DFT results

MACE-MPA-0+D3(BJ) (machine-learned potential) gives CF5NS2 [No. 2] (at 4 GPa) a lowest optical phonon at the zone centre (negative if imaginary) of 64.55 cm⁻¹.